Simulation summary

- niobium arsenide (NbAs) (I41md, #109): r2SCAN surface energy of the lowest termination of the easiest face 1.65 J/m², work function of the lowest termination of the easiest face 4.67 eV
- BaSc35As25S10 (Pmmm): r2SCAN surface energy of the lowest termination of the easiest face 0.46 J/m², work function of the lowest termination of the easiest face 1.28 eV
- KPa2ScP4 (R-3m, #166): r2SCAN surface energy of the lowest termination of the easiest face 0.43 J/m², work function of the lowest termination of the easiest face 2.80 eV
- BaTi9C6O6 (C2/m, #12): r2SCAN surface energy of the lowest termination of the easiest face 0.81 J/m², work function of the lowest termination of the easiest face 1.33 eV